Calculated properties

At the MS1 level, the HfO$_{2}$(100) surface [Pmn2$_{1}$] (6.8 Å slab) (remark: doubtful: it includes the strain energy of another functional's geometry) shows a surface energy γ of 1.5 J m-2. At the PET-MAD-S 1.6 (machine-learned potential) level, the (100) surface of Mo2As3 [P21/m] (12.0 Å film) shows a surface energy γ of 1.1 J m-2. According to SevenNet-0 (machine-learned potential), the (110) surface of Hf2VC3 [I4/mmm] (4.5 Å film) has a surface energy γ of 1.3 J m-2. At the hybrid DFT (HSE06) level, the Ir$_{2}$Hf$_{2}$Ca(100) surface [I4/mmm] (4.4 Å slab) (remark: doubtful: it includes the strain energy of another functional's geometry) shows a surface energy γ of 1.5 J m-2.